First-principles data

Q: What does r2SCAN+rVV10 give for a 5-layer stack of WS2 in AbA BaB CbC BaB AbA stacking (sites lettered from the bottom, anions in capitals) (remark: not checked against measurements)?
A: The interlayer binding energy (per interface) is 22.52 meV/Å², the electrostatic potential step (vacuum above minus below) is 0.0 mV and the out-of-plane 2D polarization (positive upward) is 0.000 pC/m.

Task: estimate the r2SCAN+rVV10 result for a 4-layer MoS2 nanosheet with mixed stacking (AbA BcB CbC BaB) (sites lettered from the bottom, anions in capitals) (remark: not checked against measurements).
Answer: interlayer binding energy (per interface) 22.12 meV/Å², electrostatic potential step (vacuum above minus below) -111.2 mV and out-of-plane 2D polarization (positive upward) -0.985 pC/m